Calculated properties

## O-site vacancy in 1:2 In:Zn amorphous oxide (cation atomic ratio), 156-atom supercell, sample 7, EF at the CBM, referenced to ½O2
HSE06 hybrid DFT results
remark: a learned potential made the glass; not checked against measurements; corrected for the glass's own relaxation
E_f at the most stable site (q = +2): 1.38 eV
E_f at the most stable site (q = 0): 2.70 eV

## O-vacancy defect in a-In-Ga-Zn-O of metal composition In:Ga:Zn = 2:1:2 (atomic), 161-atom supercell, sample 7, EF at the CBM, referenced to ½O2
DD-PBE0 results
remark: a learned potential made the glass; not checked against measurements
E_f at the most stable site (q = 0): 2.14 eV

## O-vacancy defect in a-In-Ga-Zn-O of metal composition In:Ga:Zn = 1:4:1 (atomic), 174-atom supercell, sample 8, EF at the CBM, referenced to ½O2
HSE06 (relaxed in HSE06) results
remark: a learned potential made the glass; not checked against measurements
E_f at the most stable site (q = +2): 2.93 eV
E_f at the most stable site (q = 0): 2.67 eV

## O-site vacancy in 3:1 In:Ga amorphous oxide (cation atomic ratio), 180-atom supercell, sample 8, EF at the CBM, referenced to ½O2
DD-PBE0 results
remark: a learned potential made the glass; not checked against measurements; corrected for the glass's own relaxation
E_f at the most stable site (q = +2): 1.72 eV

## O-site vacancy in 1:2 In:Ga amorphous oxide (cation atomic ratio), 180-atom supercell, sample 8, EF at the CBM, referenced to ½O2
DD-PBE0 results
remark: a learned potential made the glass; not checked against measurements
E_f at the most stable site (q = 0): 2.39 eV

## H_i defect in amorphous In-Ga oxide, cation ratio In:Ga = 2:1, 180-atom supercell, sample 5, EF at the CBM, referenced to ½H2
HSE06 hybrid DFT results
remark: a learned potential made the glass; not checked against measurements
E_f at the most stable site (q = +1): -1.21 eV
minimum E_form over sites (q = -1, non-hydride structures omitted at q = -1): 0.86 eV

## an O vacancy in amorphous Ga-Zn oxide (Ga:Zn = 1:5), 150-atom sample no. 3, Fermi level at the conduction band minimum, against ½O2
HSE06 hybrid DFT results
remark: a learned potential made the glass; not checked against measurements
E_f at the most stable site (q = +2): 2.97 eV
E_f at the most stable site (q = 0): 2.47 eV

## O-site vacancy in 1:1 In:Zn amorphous oxide (cation atomic ratio), 162-atom supercell, sample 6, EF at the CBM, referenced to ½O2
r2SCAN meta-GGA results
remark: a learned potential made the glass; not checked against measurements
E_f at the most stable site (q = +2): 1.66 eV

## interstitial H in amorphous In-Ga-Zn oxide (In:Ga:Zn = 5:1:3), 168-atom sample no. 2, Fermi level at the conduction band minimum, against ½H2
HSE06 (relaxed in HSE06) results
remark: a learned potential made the glass; not checked against measurements
E_f at the most stable site (q = +1): -1.63 eV
minimum E_form over sites (q = -1, non-hydride structures omitted at q = -1): 0.34 eV

## O-site vacancy in 1:1 Ga:Zn amorphous oxide (cation atomic ratio), 162-atom supercell, sample 3, EF at the CBM, referenced to ½O2
DD-PBE0 results
remark: a learned potential made the glass; not checked against measurements
E_f at the most stable site (q = +2): 4.27 eV
E_f at the most stable site (q = 0): 2.88 eV

## oxygen vacancy (V_O) in low-density amorphous InGaZnO4 (ρ = 4.75 g/cm³), 168-atom supercell, sample 5, EF at the CBM, referenced to ½O2
HSE06 hybrid DFT results
remark: a learned potential made the glass; not checked against measurements
E_f at the most stable site (q = +2): 3.12 eV
E_f at the most stable site (q = 0): 2.59 eV

## interstitial H in amorphous Ga2O3, 180-atom sample no. 8, Fermi level at the conduction band minimum, against ½H2
HISS results
remark: a learned potential made the glass; not checked against measurements; includes a lasting rearrangement of the glass
formation energy at the energetically preferred site for a hydroxyl beside a pair of trapped electrons, net charge -1: 0.33 eV

## O-site vacancy in 1:5 In:Ga amorphous oxide (cation atomic ratio), 180-atom supercell, sample 6, EF at the CBM, referenced to ½O2
r2SCAN meta-GGA results
remark: a learned potential made the glass; not checked against measurements; corrected for the glass's own relaxation
E_f at the most stable site (q = +2): 2.45 eV

## an O vacancy in amorphous In-Ga oxide (In:Ga = 1:1), 180-atom sample no. 8, Fermi level at the conduction band minimum, against ½O2
HSE06 (relaxed in HSE06) results
remark: a learned potential made the glass; not checked against measurements
E_f at the most stable site (q = 0): 2.55 eV

## interstitial H in amorphous In-Zn oxide (In:Zn = 1:3), mean over samples, Fermi level at the conduction band minimum, against ½H2
DD-PBE0 results
remark: a learned potential made the glass; not checked against measurements
E_f at the most stable site (q = +1): -1.05 eV
minimum E_form over sites (q = -1, non-hydride structures omitted at q = -1): 0.72 eV

## O-vacancy defect in a-In-Ga-Zn-O of metal composition In:Ga:Zn = 1:1:4 (atomic), 156-atom supercell, sample 3, EF at the CBM, referenced to ½O2
DD-PBE0 results
remark: a learned potential made the glass; not checked against measurements
E_f at the most stable site (q = +2): 3.20 eV
E_f at the most stable site (q = 0): 2.42 eV